DFT results

threefold-coordinated Ge atom bonded to two Ge and one O, close to the HfO₂/Ge(001) interface, 0.4 Å into the Ge from interface 2, the lower (001) face of Ge against HfO2, total charge 0, reaction: among the atoms of Ge-H + HF, a step that breaks Ge-H, O-Hf, Hf-O, O-H and Hf-F and forms Ge-F, Hf-O and H-H
functional: HISS
remark: one path at one site in one model; a more direct path may be much lower; an end point may not be fully relaxed; may include a change elsewhere in the stack; more than one step, with one saddle converged; not checked against measurements
energy of the transition state with respect to a lone neutral passivated site and a free HF molecule: 0.52 eV